Computed values

We ran the study of doping limits (r²SCAN, against HSE06's band edges) on Pb$_{3}$(AsO$_{4}$)$_{2}$ (trilead diarsenate) (C2, No. 5) and found that its p-type dopability limit above the valence band edge is 1.34 eV and its E$_{CBM}$ − E$_{pin}$ for n-type doping is 1.54 eV.

We ran the study of doping limits (r²SCAN+rVV10, against HSE06's band edges) on Hg$_{2}$SnSe$_{4}$ (I$\bar{4}$, No. 82) and found that its p-type dopability limit above the valence band edge is 0.36 eV and its E$_{CBM}$ − E$_{pin}$ for n-type doping is -0.46 eV.